{"compound": "BiAuOTe", "space_group": "Cmme", "system": "pressurized to 4.5 GPa", "method": "hybrid DFT (HSE06)", "maximum distance from O to its first-shell neighbors [Å]": 2.341, "(V − V_0)/V_0 [%]": -5.005}
{"compound": "Sr4O3", "space_group": "P-43m", "method": "hybrid DFT (HSE06)", "calculated density [g/cc]": 3.599, "average nearest-neighbor distance [Å]": 2.423, "lattice constant a [Å]": 5.686, "average distance d_avg from Sr to the 3 nearest atoms [Å]": 2.423}